formula	symmetry	theory	result
trigonal Ac3CuMn2O9	P-3m1, trigonal	r2SCAN+U	mean Bader basin volume V_Bader of Cu 8.2 Å3; mean Bader basin volume V_Bader of Mn 6.7 Å3; mean Bader basin volume V_Bader of Ac 19.7 Å3; mean Bader basin volume V_Bader of O 11.4 Å3
monoclinic Bi4Po3Se3	Cm, monoclinic	r2SCAN+rVV10	closest Bi–Se contact distance 2.85 Å; closest Bi–Po contact distance 3.11 Å
Zr4Au3In	P4/mmm	DFT (r2SCAN)	interband part of Im ε(ω) at a photon energy of 0.5 eV 78; interband part of Im ε(ω) at a photon energy of 0.75 eV 47; interband part of Im ε(ω) at a photon energy of 1 eV 27; interband part of Im ε(ω) at a photon energy of 1.25 eV 20; interband part of Im ε(ω) at a photon energy of 1.5 eV 13; interband part of Im ε(ω) at a photon energy of 2 eV 11
rhombohedral Ra2CdB6O12	R-3, rhombohedral	DFT (r2SCAN)	enthalpy of formation -2.68 eV/atom
rhombohedral MgCu5	R32, rhombohedral	DFT (r2SCAN)	real part of the relative permittivity at 633 nm -15; absorptive part ε2 of the complex permittivity for 633 nm light 9.1
trigonal VFeZn	P3m1, trigonal	DFT (r2SCAN)	computed band-gap energy 0.00 eV
AlSiCN	P3m1	r2SCAN shifted to the HSE06 gap	ordinary refractive index at 589 nm 2.31; nc(589 nm) 2.32
orthorhombic Ba2CuAsP	Cmc21, orthorhombic	r2SCAN+rVV10	absorption cross section per unit volume of a small sphere in water from 400 to 700 nm 15 μm²/μm³; absorption cross section per unit volume of a small sphere in water from 700 to 1350 nm 7.9 μm²/μm³
hexagonal Zr5Pb3S	P63/mcm, hexagonal	DFT (r2SCAN)	modulus of rigidity (G) 64.3 GPa; Young modulus 162 GPa; Poisson ratio 0.26; D_calc 9.39 g cm⁻³; bulk modulus 113 GPa; elastic anisotropy (universal index) 0.04
tetragonal Ti5ZnIn4	P4/mmm, tetragonal	DFT (r2SCAN)	DOS(EF) 0.51 per eV per atom
Eu2ZnP2	Cmc21	DFT (r2SCAN)	plasma energy 0.69 eV; root mean square (RMS) electron velocity on the Fermi surface 1.92 ×10⁵ m/s; ρ0λ product 218 ×10⁻¹⁶ Ω m²; lowest Drude plasma frequency 0.47 eV; maximum plasma frequency 0.97 eV; resistivity × MFP along the best axis 119 ×10⁻¹⁶ Ω m²
monoclinic Fe4Ni5Pt	C2/m, monoclinic	DFT (r2SCAN)	magnetic moment per atom 1.59 μB per atom